Q: What does G0W0@PBE give for BaAg2SnS4 (space group No. 23) (r2SCAN-optimized structure)?
A: The theoretical E_g is 1.52 eV.
When it is measured, the band gap is 1.88 eV (orthorhombic, single crystal).